{"formula": "Y3Cu2Ga", "sg": "Cmcm, #63", "xc": "r²SCAN+rVV10", "net magnetization [Bohr magnetons per atom]": 0.0}
{"formula": "CdInAlO4", "sg": "Imma", "xc": "r²SCAN", "net magnetization [Bohr magnetons per atom]": 0.0}
{"formula": "Sc3Si5", "sg": "P-62m, #189", "xc": "r²SCAN+rVV10", "net magnetization [Bohr magnetons per atom]": 0.0}
{"formula": "kagome-staircase Mn3V2O8", "xc": "r²SCAN", "net magnetization [Bohr magnetons per atom]": 0.0}
{"formula": "W3TeO12", "sg": "P1", "xc": "r²SCAN+rVV10", "net magnetization [Bohr magnetons per atom]": 0.0}
{"formula": "BaTi4O6", "sg": "P4/mmm, #123", "xc": "r²SCAN", "remark": "the magnetic order is undecided", "net magnetization [Bohr magnetons per atom]": 0.0}
{"formula": "BaGaBi2", "sg": "Cmcm, #63", "xc": "r²SCAN", "net magnetization [Bohr magnetons per atom]": 0.0}
{"formula": "HfTi2C", "sg": "Cmmm, #65", "xc": "r²SCAN", "net magnetization [Bohr magnetons per atom]": 0.0}
{"formula": "MgZr15Si16", "sg": "Cm", "xc": "r²SCAN", "net magnetization [Bohr magnetons per atom]": 0.0}
{"formula": "BaReN3", "sg": "C2/c, #15", "xc": "r²SCAN", "net magnetization [Bohr magnetons per atom]": 0.0}
{"formula": "Mn5VO8", "sg": "C2/m, #12", "xc": "r²SCAN+U", "net magnetization [Bohr magnetons per atom]": 0.3}
{"formula": "Ti3GaH", "sg": "Pm-3m, #221", "xc": "r²SCAN", "net magnetization [Bohr magnetons per atom]": 0.0}
{"formula": "Dy2S3", "sg": "Pnma, #62", "xc": "r²SCAN", "remark": "4f moments left out", "net magnetization [Bohr magnetons per atom]": 0.0}
{"formula": "Ir2Cu", "sg": "P-3m1", "xc": "r²SCAN", "net magnetization [Bohr magnetons per atom]": 0.0}
{"formula": "Ga2GeTe", "sg": "I-42d, #122", "xc": "HSEsol", "net magnetization [Bohr magnetons per atom]": 0.0}
{"formula": "BiSc15Ta16O64", "sg": "C2", "xc": "r²SCAN", "net magnetization [Bohr magnetons per atom]": 0.0}
{"formula": "La2Pt2In", "sg": "P4/mbm, #127", "xc": "r²SCAN", "net magnetization [Bohr magnetons per atom]": 0.0}
{"formula": "CaPtCu", "sg": "Imma", "xc": "GGA-PBEsol", "net magnetization [Bohr magnetons per atom]": 0.0}
{"formula": "La12Ni6O25", "sg": "C222, #21", "xc": "r²SCAN", "remark": "the magnetic order is undecided", "net magnetization [Bohr magnetons per atom]": 0.1}
{"formula": "MgIr4B4", "sg": "P42/n", "xc": "r²SCAN", "net magnetization [Bohr magnetons per atom]": 0.0}
{"formula": "BiSc6S3", "sg": "P21/m, #11", "xc": "r²SCAN", "net magnetization [Bohr magnetons per atom]": 0.0}
{"formula": "Ba2PtZn", "sg": "P63/mmc", "xc": "vdW-DF-cx", "net magnetization [Bohr magnetons per atom]": 0.0}
{"formula": "Cs3SbSe3", "sg": "P213, #198", "xc": "r²SCAN+rVV10", "net magnetization [Bohr magnetons per atom]": 0.0}
{"formula": "Sc4GeTe4", "sg": "C2/m, #12", "xc": "r²SCAN", "net magnetization [Bohr magnetons per atom]": 0.0}
{"formula": "rock-salt TbSe", "sg": "Fm-3m", "xc": "r²SCAN+rVV10", "remark": "4f moments left out", "net magnetization [Bohr magnetons per atom]": 0.0}
{"formula": "Hg8Cd7RuTe8Se8", "sg": "P1, #1", "xc": "r²SCAN+rVV10", "net magnetization [Bohr magnetons per atom]": 0.0}
{"formula": "BaSm2W4O16", "sg": "C2/c, #15", "xc": "HSE", "remark": "4f moments left out", "net magnetization [Bohr magnetons per atom]": 0.0}
{"formula": "NaTlBi", "sg": "Pnma, #62", "xc": "r²SCAN+rVV10", "net magnetization [Bohr magnetons per atom]": 0.0}
{"formula": "Cd2SnSiP4", "sg": "I-4, #82", "xc": "r²SCAN", "net magnetization [Bohr magnetons per atom]": 0.0}
{"formula": "Y2Mn5Co12", "sg": "R-3m, #166", "xc": "r²SCAN", "net magnetization [Bohr magnetons per atom]": 1.9}
{"formula": "SbAsTe3", "sg": "R3m, #160", "xc": "r²SCAN+D4", "net magnetization [Bohr magnetons per atom]": 0.0}
{"formula": "Zr2Au3Al5", "sg": "Cmc21, #36", "xc": "r²SCAN+rVV10", "net magnetization [Bohr magnetons per atom]": 0.0}